Calculated properties

Calculations on gaseous SnCl(NH2)2 (name: diamidochlorotin) with ωB97X-D3(BJ) yield a lowest Hirshfeld spin population (N_α − N_β) of one amido ligand of 0.17 and a maximum Hirshfeld spin population (α − β) of one NH₂ fragment of 0.21.

With ωB97X-D3(BJ), we obtain for gaseous SnF(NH2)3⁺ (doublet, cation of: triamidofluorotin) a lowest Hirshfeld spin population (N_α − N_β) of one amido ligand of 0.01 and a maximum Hirshfeld spin population (α − β) of one NH₂ fragment of 0.95.

With ωB97X-D3(BJ), we obtain for gaseous ZrCp(NH2)3⁻ (doublet, anion of: triamido(cyclopentadienyl)zirconium) (remark: more diffuse functions might bind the anion more; the ion is at best metastable) a lowest Hirshfeld spin population (N_α − N_β) of one amido ligand of 0.01 and a maximum Hirshfeld spin population (α − β) of one NH₂ fragment of 0.06.

Calculations on gaseous InCl(NH2)2⁺ (doublet, cation of: diamidochloroindium) with ωB97X-D3(BJ) yield a lowest Hirshfeld spin population (N_α − N_β) of one amido ligand of 0.01 and a maximum Hirshfeld spin population (α − β) of one NH₂ fragment of 0.96.